Q: What does HSE06 give for CaNiIn2 (Cmcm, orthorhombic) (r2SCAN-optimized geometry with lattice parameters a < c < b)?
A: The average Fermi velocity is 7.70 ×10⁵ m/s.

Q: What does r2SCAN+rVV10 give for the reaction Mn* + TMEDA(g) → Mn(TMEDA)* (TMEDA = tetramethylethylenediamine) at a top Mn atom (originally bonded to 5 Cl) on MnCl2(10-14) slab (1.58 nm² slab cell) (remark: not checked against measurements)?
A: The ΔE_uptake of the ligand is -1.63 eV.

Task: estimate the r2SCAN+rVV10 result for 180° domain wall on (010) in ferroelectric orthorhombic Pca2_1 HfO2 with Al substituted for Hf at the wall (tetragonal order retained and polar layers in registry across the DW, defect charge -1, site (0, 0, 0) of the nonpolar reference cell, 1 defect/53 Å² of DW) (remark: not checked against measurements; uncorrected for its images' field, which can attract the wall).
Answer: magnitude of ΔE between the domains on either side of the wall 0.001 eV

Q: What does harmonic transition-state theory on rev-vdW-DF2 give for the reaction H2* + F* → HF* + H* on Si-terminated MnP-type RhSi(011) (axes b < a < c) (remark: this method missed its lab check on barriers; a lower path, on which other bonds change too, may exist)?
A: The log10 of the site-normalized forward rate constant in s⁻¹ at unit coverages, 200 °C is -6.0, the log10 of the site-normalized forward rate constant in s⁻¹ at unit coverages, 300 °C is -3.4, the log10 of the site-normalized forward rate constant in s⁻¹ at unit coverages, 400 °C is -1.5 and the log10(k_rev/s⁻¹) at 300 °C, per site at unit coverages is 8.0.

Q: What does HSE06 on r2SCAN geometries give for a lattice C atom given an initial recoil energy in silicon carbide (F-43m, cubic) (primary knock-on atom with 4 bonds to Si, given 39.1 eV of kinetic energy along [0.32 -0.48 1], 26° from head-on with a bonded neighbor, aimed 0.8 Å wide of the Si atom 1.7 Å ahead, one 184-atom simulation at 0 K) (remark: not checked against measurements)?
A: The stored defect energy after relaxation is 11.65 eV.

Q: What does ωB97M-V//ωB97X-D3(BJ) give for dissociative electron ionisation of an isolated SiFBr2 molecule into SiFBr⁺, atomic bromine and 2 outgoing electrons (remark: not checked against measurements)?
A: The thermodynamic threshold energy at 0 K is 11.75 eV.

Q: What does a mean-field microkinetic model on RPBE//rev-vdW-DF2 (worse than guessing on published processes) give for thermal ALD of NiSi on Ni/Si-terminated NiSi(111) from Ni(Me-amd)2, then SiH4, then H2 (doses: 10 Pa for 2 s then 100 Pa for 10 s then 100 Pa for 10 s, with 5 s purges, Me-amd: N,N'-dimethylacetamidinate) (remark: this model missed its lab check; growth from the precursor alone may be false; the precursor already loosens a ligand as it lands; the model has no sink for the precursor's carbon, so any that stays limits growth; unlimited, CVD-like growth from an endless supply of gas, off the film's composition, with solid C favoured)?
A: The net growth per cycle of nickel at a deposition temperature of 400 °C is 920 atoms/nm² and the net growth per cycle of silicon at a deposition temperature of 400 °C is 92 atoms/nm².

Q: What does optB88-vdW//rev-vdW-DF2 give for SiClOC(CH3)(CHC(CH3)(O))_ad → acac_ad + SiCl_ad on RuSi(110) (CsCl prototype, Ru/Si termination) (acac: acetylacetonate) (remark: the same calculation in rev-vdW-DF2 missed its lab check; no saddle was found on the path)?
A: The ΔE_max of the proposed path vs. adsorbed reactant is 0.68 eV.

Task: estimate the PBE0-D3(BJ)//ωB97X-D3(BJ) result for the gas-phase dissociation Si(vinyl)Cl2 → SiCl2 + C2H3 (remark: not checked against measurements).
Answer: bond dissociation energy (BDE) at 0 K 2.50 eV

Task: estimate the PBEsol result for perovskite CaTiO3 with 1 Mg for Ti and 1 O vacancy in 8 formula units (lowest arrangement found, stress-free, space group P1, pseudocubic axes a ≤ b ≤ c) (remark: the same calculation in PBEsol on the r2SCAN+rVV10 structure missed its lab check).
Answer: ion-clamped dielectric constant in the a direction 5.60, high-frequency dielectric constant along b 5.62 and clamped-ion dielectric constant in the c direction 5.58

Task: estimate the rev-vdW-DF2//r2SCAN+rVV10 result for the reaction MoO2Cl2 → MoO2Cl* + Cl* at a full inhibitor layer of acetylacetone (enol) (bound by Hacac → C5H7O2* + ½ H2; 2.7 per nm²), less one molecule per cell, on bare Cu(111) (1.48 nm² cell) (remark: not checked against measurements; the inhibitors move aside, over an unknown barrier).
Answer: reaction energy from the separated reactants to the adsorbed products -1.71 eV

Q: What does r²SCAN give for O interstitial in amorphous Ga2O3 (Fermi level at the CBM, chemical potential set by ½O2, site forming a peroxide-type O–O dimer in the 0 charge state, with Ga neighbors at 1.95 and 2.01 Å from one atom and 2.02 and 2.13 Å from the other) (remark: a learned potential made the glass; not checked against measurements, and a related check on crystals missed; one site in one model)?
A: The defect formation energy E^f[X^q] for q = 0 is 1.00 eV and the defect formation energy E^f[X^q] for q = -2 is -1.49 eV.

Task: estimate the PBEsol on r2SCAN+rVV10 geometries result for a shorted capacitor of wurtzite Zn0.67Mg0.33O (0001) between N-ended TaN(111) electrodes (8 cation planes thick, ordered alloy with zigzag chains of the rarer cation, rock-salt TaN strained to fit the film, abrupt single-domain model) (remark: not checked against measurements; an electrode reconstructed; sensitive to the k-mesh; carriers spilled into the film in r2SCAN+rVV10, so barriers and fields reflect a pinned band edge, not the interface).
Answer: out-of-plane electric field E_z inside the film (negative if antiparallel to P) 2.6 MV/cm

Task: estimate the r2SCAN-D4//ωB97X-D3(BJ) result for gaseous ReOBr⁺ (quartet, cation of: bromooxorhenium) (remark: the doublet is spin-contaminated, so the true gap may differ much).
Answer: electronic energy of the S = 1/2 state relative to the S = 3/2 state 0.37 eV

Q: What does rev-vdW-DF2 give for the reaction Al(CH3)Br* → AlBr* + CH3* on Al-terminated Al3Ta(110) (remark: this method missed its lab check; the saddle has no imaginary mode on a rigid slab)?
A: The activation barrier relative to the adsorbed reactant is 0.74 eV.

Q: What does r2SCAN+rVV10 give for tricarbonyl(trimethylenemethane)ruthenium adsorbed on Cu2O(100) with 5.6 bridging OH per nm² (a model of copper's native oxide) (1.43 nm² cell)?
A: The μ_cell(after adsorption) − μ_cell(before adsorption), positive for the positive end outward is 0.12 e Å, the zero-point vibrational energy correction to E_ads is 0.01 eV and the harmonic adsorption entropy at 250 °C and 1 bar is -172 J/(mol K).

Q: What does HSE06 on r2SCAN geometries give for an O atom (neighbours In at 2.08 Å (which has 5 O), In at 2.13 Å (5 O), In at 2.38 Å (6 O), In at 2.64 Å (6 O); 3.89 Å from the defect) at an O vacancy (charge 0; the missing O was bonded to 4 In; nearest metals In at 1.8 Å, In at 2.2 Å, In at 2.9 Å, In at 3.0 Å and In at 3.1 Å) in amorphous In2O3 (remark: such values missed their lab check; a learned potential made the glass; it may ionize in a larger cell; includes a lasting rearrangement of the glass; the sign means little, as η is near 1)?
A: The oxygen-17 quadrupolar coupling C_Q is -4.48 MHz and the EFG asymmetry parameter η is 0.89.

Q: What does ωB97X-D3(BJ) give for the gas-phase transition state leading from WF6 and cyclic CH2SiH2CH2SiH2 to W(CH2SiH2CH2SiH2F)F5 (singlet path; second reactant: a molecular model of a carbosilane ring of two Si; surface modeled: a low-k organosilicate)?
A: The bond-forming Si···F distance is 2.01 Å and the Mayer bond order between the bond-forming Si and F atoms is 0.38.

Task: estimate the rev-vdW-DF2 result for an ordered monolayer of the thiol C8H18S (R-SH → RS* + H*, R = octyl, H* on a surface anion) on bare anatase TiO2(101) (remark: this kind of calculation missed its lab check; at one density or more, protons moved, so the layer isn't quite the equation's product).
Answer: SAM packing density with the lowest energy per adsorbate (2.58 vs 3.45 vs 5.17) 2.58 molecules/nm²

Task: estimate the B2GP-PLYP-D3(BJ)//ωB97X-D3(BJ) result for the gas-phase dissociative ionization e⁻ + HfCp2Me2 → HfCp2Me⁺ + CH3 + 2 e⁻ (remark: not checked against measurements).
Answer: thermodynamic threshold energy at 0 K 8.47 eV

Task: estimate the ωB97M-V//ωB97X-D3(BJ) result for the gas-phase dissociation Si(OH)3(OMe) → Si(OH)2(OMe) + OH (remark: not checked against measurements).
Answer: bond dissociation energy (BDE) at 0 K 5.92 eV

Task: estimate the r2SCAN+rVV10 result for a vacuum-separated HfO2 (011) slab containing 12 cation planes and constructed from the non-centrosymmetric orthorhombic structure (space group Pca2_1) (c as the polar axis, 1×2 slab, 1 O²⁻ removed from the negative side and placed on the positive side in each 74 Å² cell) (remark: not checked against measurements).
Answer: ⟨M–O⟩ bond length of 2-coordinated O at the positive polar (P⁺) termination 2.01 Å, mean Bader charge of 2-coordinate oxygen at the positively polarised face -1.29 e, ⟨M–O⟩ bond length of 3-coordinated O at the positive polar (P⁺) termination 2.13 Å and mean Bader charge of 3-coordinate oxygen at the positively polarised face -1.31 e

Q: What does HSE06 ΔSCF on r2SCAN+rVV10 geometries give for a surface Cl atom (bonded to 2 Ga; 0.3 Å below the surface's top heavy atom; one of 3 alike) of GaN(0001), with three Cl for every four top Ga atoms (remark: its lab check passed, but had no case like this; the slab has an unscreened polarization field)?
A: The Cl 2p3/2 photoelectron peak position on a vacuum-referenced binding-energy scale calibrated with one experimental line is 204.96 eV.

Task: estimate the HSE06-D3(BJ)//r2SCAN+rVV10 with a ωB97M-V cluster correction result for the reaction SiH2Cl* + H* → SiH2* + HCl(g) (elimination from an adsorbed fragment; the group's Cl leaves with the other site's H) at two neighbouring atoms of a step's edge (Si-SiH2Cl and Si-H) on otherwise H-covered Si(001)-2×1 with unrebonded SB steps (4.73 nm² cell) (remark: not checked against measurements; a lower path may exist; the path's product lies well above the lowest).
Answer: reverse barrier from the adsorbed products -0.02 eV and overall activation energy, largest rise from any state to a later one, with desorption included 3.65 eV